First-principles data

compound; space group; case; theory; result
Mg9In2Sn; P4/mmm; neutral In vacancy, 24-atom cell; HSE; N(E) within ~0.4 eV of EF 0.341 states/eV per atom
Ti7Fe5Co; Cm; -; GGA-PBEsol; "N(E) within ~0.4 eV of EF 1.159 states/eV per atom; spin polarization P close to the Fermi level -8.06 %; maximum spin magnetic moment on a single atom 1.247 μ_B; enthalpy of mixing ΔH_mix from the R-3m end members Ti7Co6 and Ti7Fe6 8.398 meV per atom"